{"compound": "atomic F adsorbed on Si0.5Ge0.5(100)-(2×1), with one H on each dimer atom", "system": "0.82/nm² coverage", "method": "r2SCAN+rVV10", "remark": "one random arrangement of the alloy; a bond of the surface opens", "deformation energy of the surface [eV]": 2.16, "interaction energy of the deformed adsorbate and surface [eV]": -6.08, "nonlocal dispersion term of the adsorption energy [eV]": -0.06, "zero-point energy change on adsorption [eV]": 0.06, "highest harmonic wavenumber of the adsorbate [cm-1]": 817}
{"compound": "HfCp(NMe2)3 adsorbed on amorphous SiO2 with 4.1 F per nm²", "system": "intact molecule, surface coverage 0.69 nm^-2", "method": "r2SCAN+rVV10", "remark": "one small patch, and a learned potential made the glass; the surface is metastable, as it has a lower form", "deformation energy of the surface [eV]": 2.79, "deformation energy of the adsorbate [eV]": 1.42, "interaction energy of the deformed adsorbate and surface [eV]": -5.33, "nonlocal dispersion term of the adsorption energy [eV]": -0.72}
{"compound": "Si(nPr)(OMe)3 adsorbed on Si(100)-(2×1), with one Cl on each dimer atom", "system": "intact molecule, surface coverage 0.42 nm^-2", "method": "r2SCAN+rVV10", "deformation energy of the surface [eV]": 0.01, "deformation energy of the adsorbate [eV]": 0.02, "interaction energy of the deformed adsorbate and surface [eV]": -0.52, "nonlocal dispersion term of the adsorption energy [eV]": -0.36}
{"compound": "SiCl4 on amorphous HfO2 with 6.7 OH/nm²", "system": "intact molecule, surface coverage 0.84 nm^-2", "method": "r2SCAN+rVV10", "remark": "one small patch, and a learned potential made the glass; at best metastable, as a reacted form is lower in r2SCAN+rVV10", "deformation energy of the surface [eV]": 2.08, "deformation energy of the adsorbate [eV]": 3.60, "interaction energy of the deformed adsorbate and surface [eV]": -7.16, "nonlocal dispersion term of the adsorption energy [eV]": -0.51, "zero-point energy change on adsorption [eV]": 0.03, "highest harmonic wavenumber of the adsorbate [cm-1]": 659}
{"compound": "HNMe2 adsorbed on hydroxylated monoclinic ZrO2(-111), with 4.5 bridging OH per nm²", "system": "intact molecule, surface coverage 0.75 nm^-2", "method": "r2SCAN+rVV10", "deformation energy of the surface [eV]": 0.17, "deformation energy of the adsorbate [eV]": 0.03, "interaction energy of the deformed adsorbate and surface [eV]": -1.57, "nonlocal dispersion term of the adsorption energy [eV]": -0.33}
{"compound": "MeSO3H adsorbed on amorphous Al2O3 with 7.2 OH per nm²", "system": "intact molecule, surface coverage 0.90 nm^-2", "method": "r2SCAN+rVV10", "remark": "one small patch, and a learned potential made the glass; the surface is metastable, as it has a lower form; at best metastable, as a reacted form is lower in r2SCAN+rVV10", "deformation energy of the surface [eV]": 0.66, "deformation energy of the adsorbate [eV]": 0.52, "interaction energy of the deformed adsorbate and surface [eV]": -2.65, "nonlocal dispersion term of the adsorption energy [eV]": -0.28}
{"compound": "Cl2 at the OH-terminated 4H-SiC(0001) surface, one OH per topmost Si", "system": "intact molecule, surface coverage 1.02 nm^-2", "method": "r2SCAN+rVV10", "remark": "an idealized termination", "deformation energy of the surface [eV]": 0.02, "deformation energy of the adsorbate [eV]": 0.00, "interaction energy of the deformed adsorbate and surface [eV]": -0.29, "nonlocal dispersion term of the adsorption energy [eV]": -0.13, "zero-point energy change on adsorption [eV]": 0.02, "highest harmonic wavenumber of the adsorbate [cm-1]": 518}
{"compound": "SiH(NMe2)3 adsorbed on TiN(111), with a full layer of O in the places of the next N, and H on one O in three", "system": "intact molecule, surface coverage 1.08 nm^-2", "method": "r2SCAN+rVV10", "remark": "an idealized termination", "deformation energy of the surface [eV]": 0.17, "deformation energy of the adsorbate [eV]": 0.23, "interaction energy of the deformed adsorbate and surface [eV]": -1.50, "nonlocal dispersion term of the adsorption energy [eV]": -0.66}
{"compound": "SiCl4 on unpassivated ZrN(100)", "system": "intact molecule, surface coverage 0.73 nm^-2", "method": "r2SCAN+rVV10", "remark": "partly dissociated, with a bond stretched by over 18%; at best metastable, as a reacted form is lower in r2SCAN+rVV10", "deformation energy of the surface [eV]": 0.56, "deformation energy of the adsorbate [eV]": 5.65, "interaction energy of the deformed adsorbate and surface [eV]": -9.74, "nonlocal dispersion term of the adsorption energy [eV]": -0.49, "zero-point energy change on adsorption [eV]": -0.04, "highest harmonic wavenumber of the adsorbate [cm-1]": 505}
{"compound": "bis(N,N'-diisopropylacetamidinato)iron adsorbed on bare Cu(111)", "system": "coverage 0.67 per nm², intact", "method": "r2SCAN+rVV10", "remark": "partly dissociated, with a bond stretched by over 18%", "deformation energy of the surface [eV]": 0.27, "deformation energy of the adsorbate [eV]": 3.01, "interaction energy of the deformed adsorbate and surface [eV]": -5.35, "nonlocal dispersion term of the adsorption energy [eV]": -1.65}
{"compound": "Me3Al on the unpassivated Ag(111) surface", "system": "intact molecule, surface coverage 0.87 nm^-2", "method": "r2SCAN+rVV10", "deformation energy of the surface [eV]": 0.01, "deformation energy of the adsorbate [eV]": 0.35, "interaction energy of the deformed adsorbate and surface [eV]": -1.27, "nonlocal dispersion term of the adsorption energy [eV]": -0.47}
{"compound": "Ta(NMe2)5 adsorbed on Ru(0001), with a full layer of H in fcc hollows", "system": "intact molecule, surface coverage 0.99 nm^-2", "method": "r2SCAN+rVV10", "remark": "at best metastable, as a reacted form is lower in r2SCAN+rVV10", "deformation energy of the surface [eV]": 0.01, "deformation energy of the adsorbate [eV]": 0.02, "interaction energy of the deformed adsorbate and surface [eV]": -1.00, "nonlocal dispersion term of the adsorption energy [eV]": -0.86}